Calculated properties

Compound, Space group, Method, Bulk modulus B0 [GPa]
WPd2, I4/mmm, EAM (force field), 148